Simulation summary

| crystal | symmetry | system | theory | DOS within ~0.2 eV of E$_F$ [states/eV per atom] | spin polarisation near the Fermi level [%] | maximum spin magnetic moment on a single atom [Bohr magnetons] |
|---|---|---|---|---|---|---|
| NbV2Se4Te2 | P3m1 | on the lattice of NbMo2Se4Te2 | HSE06+D3(BJ) | 0.130 | 1.96 | 1.366 |